Simulation summary

Q: What does PBEsol give for RbMgIrCl6 (space group P312)?
A: The formation energy from the elements is -1.36 eV per atom.

Task: estimate the LDA result for Se substituting for S (Se<sub>S</sub>) in MgZn<sub>3</sub>STe<sub>3</sub> (space group Amm2, #38) (sublattice concentration 1/4) (remark: doubtful: it includes the strain energy of another functional's geometry).
Answer: substitution energy 0.13 eV

Task: estimate the r2SCAN result for the Mg<sub>3</sub>Y<sub>3</sub>IrZn<sub>2</sub> (10-10) surface (space group P-62m, #189) (film 18.5 angstroms in thickness).
Answer: DOS near E<sub>F</sub> (about ±0.2 eV) 1.017 states/eV per atom

Q: What does PET-OMat-S (machine-learned potential) give for V<sub>3</sub>Cu<sub>2</sub> (space group I4/mmm, #139)?
A: The volume per atom is 12.9 Å³ per atom.

Task: estimate the LDA result for the GaAl<sub>3</sub>N<sub>2</sub>P<sub>2</sub> (010) surface (space group Cm, #8) (film 8.6 angstroms in thickness).
Answer: conduction band minimum below the vacuum level 4.04 eV

Q: What does r2SCAN+D3(BJ)-ATM+SOC give for In<sub>4</sub>PAs<sub>3</sub> (space group Pmn2<sub>1</sub>, #31) (remark: doubtful: it includes the strain energy of another functional's geometry)?
A: The formation energy from the elements is -0.37 eV per atom.

Q: What does r2SCAN+D4 give for the (110) surface of Ga4SiO8 (space group C2/m) (8.5 Å film)?
A: The conduction band minimum below the vacuum level is 4.81 eV.

Task: estimate the PET-OMat-S+D3(BJ) (machine-learned potential) result for Ga<sub>8</sub>Se<sub>3</sub>S<sub>5</sub> (space group Cm, #8).
Answer: formation energy from the elements -0.65 eV per atom